DFT results

Formula  System  Theory  Remark  Initial-state O 1s binding-energy shift (relative to its element's mean in the defect-free film) [eV]  Initial-state O 1s binding-energy shift (relative to the same atom without the defect) [eV]
amorphous InGaZnO4 (a-InGaZnO4)  O atom (bonded to 4 Zn; 3.04 Å from the defect) at interstitial H (charge +1; as a hydroxyl; nearest metals Zn at 2.4 Å, In at 2.7 Å, In at 2.9 Å, Zn at 2.9 Å and In at 2.9 Å)  r²SCAN  not checked against measurements; a learned potential made the glass; includes a lasting rearrangement of the glass; without the cell's charged background, about 0.2 eV higher per unit of positive charge; with the core hole its sign may differ  -0.10  -0.24